Calculated properties

Crystal	Symmetry	Theory	Remark	Magnetic moment [μB/atom]
Sr$_3$Ag$_2$	#127	SCAN	-	0.0
BaY2NiO5	Immm	r2SCANh	-	0.0
CoTi$_4$Se$_8$	#12	r2SCAN meta-GGA	the magnetic order is undecided	0.1
Mg$_2$InSbO$_6$	#146	HSE06 hybrid DFT	-	0.0
Li5InSn	R3m	r2SCAN meta-GGA	-	0.0
CsDyS$_2$	#194	r2SCAN+rVV10	4f moments left out	0.0
Ba$_3$TiIrO$_7$	#63	r2SCAN meta-GGA	the magnetic order is undecided	0.1
Ta$_2$Nb$_2$C$_3$	#12	r2SCAN meta-GGA	-	0.0